Task: estimate the r²SCAN result for RhBO3 in R-3c.
Answer: heat of formation -1.8 eV per atom

Task: estimate the r²SCAN result for Rb3GeS3 in C2/m.
Answer: heat of formation -1.2 eV per atom

Q: What does r2SCAN+rVV10 give for Fe4Co5 in I4/mmm?
A: The heat of formation is -0.2 eV per atom.

Task: estimate the r2SCANh result for Ag16Be7Ge8VS32 in I-4.
Answer: heat of formation -0.5 eV per atom